DFT results

* TaNbVSi6 (P2): PET-OMat-S (machine-learned potential) Voigt–Reuss–Hill shear modulus 126.2 GPa, modulus of elasticity (Hill average) 305.5 GPa
* La3TiAl2O9 (P4/mmm): vdW-DF-C09 magnetization M 0.04 μB/atom
* tetragonal sodium antimonate (P4/mbm, tetragonal): DFT-PBEsol (remark: doubtful) harmonic average of the effective mass of holes over crystal directions 1.253 m₀
* CsSnI2Br perovskite (P4/mmm), -0.75% uniaxial strain along [100]: DFT-PBEsol c lattice constant 5.756 Å, mass density 4.452 g/cm3, mean nearest-neighbor separation 3.224 Å, smallest first-neighbour distance of bromine 2.878 Å, distance from bromine to the furthest atom in its first coordination sphere 2.878 Å, average transverse strain 0.065 %
* orthorhombic AlB3N4 (Imm2, orthorhombic), under 2 GPa pressure: r²SCAN+D3(BJ)-ATM volume 9.9 Å³ per atom
* rhombohedral GeSi2N4 (R3m, rhombohedral), +1.5% axial strain in the [0001] direction: HSE03 computed smallest valence-to-conduction band gap at the same k-point 3.528 eV
* HfSiO4 (F-43m), -2.25% biaxial strain in the (001) plane: PET-MAD-S 1.6 (machine-learned potential) E_strain 4.956 meV atom⁻¹, half-trace of the in-plane stress tensor (compression negative) -1.546 GPa
* tetragonal TlGa2As3 (I-4m2, tetragonal), cell parameters taken from TlGa2P3: DFT-PBE mean nearest-neighbor separation 2.437 Å, mean bond length between the As site and its 4 nearest neighbours 2.471 Å
* tetragonal BaCuZrO4 (I4mm, tetragonal): MACE-MPA-0 (machine-learned potential) formation enthalpy -2.37 eV atom⁻¹
* NbMoCo6 (P-6m2): DFT-r2SCAN volume 11.4 Å³ per atom
* trigonal PtCuAl2 (P-3m1, trigonal): PET-OMAD-S (machine-learned potential) formation enthalpy -0.45 eV atom⁻¹
* monoclinic antimony(III) oxyfluoride (P21/c, monoclinic): PBE+D3(BJ) energy relative to the Pnma phase 43.19 meV atom⁻¹
* monoclinic Sn5CdO6 (Pm, monoclinic): rSCAN density of states within about 0.4 eV of the Fermi energy 0.084 states/eV per atom
* monoclinic YLuSi2O7 (C2, monoclinic), -1.6% equibiaxial strain in (001): DFT-PBE distance from oxygen to the furthest atom in its first coordination sphere 1.647 Å, lattice strain perpendicular to the (001) planes 1.764 %
* trigonal MoRu3 (P3m1, trigonal), +1% axial strain in the [0001] direction: DFT-PBE density of states within about 0.4 eV of the Fermi energy 0.948 states/eV per atom, E_strain 2.037 meV atom⁻¹, σ (uniaxial, tension positive) 4.799 GPa
* monoclinic NbWTi2O8 (P2/m, monoclinic): RPBE density of states within about 0.4 eV of the Fermi energy 0.492 states/eV per atom
* rhombohedral ScAl3O6 (R3, rhombohedral): MACE-MPA-0+D3(BJ) (machine-learned potential) Voigt–Reuss–Hill shear modulus 116.8 GPa, modulus of elasticity (Hill average) 295.9 GPa, elastic tensor component C11 406.2 GPa, elastic tensor component C12 165.6 GPa, elastic tensor component C13 114.0 GPa, elastic tensor component C33 330.1 GPa
* wurtzite cadmium selenide: HSEsol computed band gap 1.51 eV; vs experiment: band gap 1.73 eV (wurtzite, at Γ)
* trigonal Sn5Ge7 (P3, trigonal): PET-OMat-S (machine-learned potential) formation enthalpy 0.05 eV atom⁻¹
* InGa2AlO6 (Cm), +0.5% biaxial strain in the (001) plane: DFT-PBE computed smallest valence-to-conduction band gap at the same k-point 2.128 eV
* tetragonal Fe4AsPCl2 (P4mm, tetragonal), +1% equibiaxial strain in (001): PBE+D3(BJ) density of states within about 0.4 eV of the Fermi energy 0.645 states/eV per atom, spin polarisation near the Fermi level -8.90 %, maximum local spin moment 2.311 μ_B, E_strain 1.458 meV atom⁻¹, half-trace of the in-plane stress tensor (compression negative) 1.491 GPa
* tetragonal HfNbTi2O8 (P422, tetragonal), -0.8% equibiaxial strain in (100): DFT-PBEsol (remark: doubtful: the cells may differ in a second way, such as a distortion that only some of them made, so their differences needn't come from the stated change) mass density 6.838 g/cm3, mean nearest-neighbor separation 1.915 Å, smallest first-neighbour distance of niobium 2.070 Å, distance from niobium to the furthest atom in its first coordination sphere 2.204 Å, lattice strain perpendicular to the (100) planes 0.946 %
* CsCl-type nickel beryllide: PET-OMat-S (machine-learned potential) polycrystalline longitudinal elastic wave velocity v_l 6.872 km s⁻¹, transverse acoustic velocity v_T in polycrystalline form 3.696 km s⁻¹, Debye temperature (elastic) 594.6 K
* cubic cesium germanium trichloride: optB88-vdW volume 29.9 Å³ per atom